| Crystal | Space group | Theory | Result |
|---|---|---|---|
| Zn4NiMn2Ba2Ge3As2 | I4/mmm | r2SCAN meta-GGA | ρ_calc 6.24 g/cc; E_coh per atom 3.21 eV atom⁻¹; DOS at the Fermi level 0.227 per eV per atom |
| RuCr2BaO6 | Cmcm | r²SCAN+U | volume per atom 14 Å³/atom |
| FeCu2F6 | P21212 | r²SCAN+U | calculated smallest direct band-gap energy E_g,dir 0.51 eV |
| Ba2Ga2Se5 | C2/c | r2SCAN meta-GGA | magnetization M 0.0 Bohr magnetons per atom |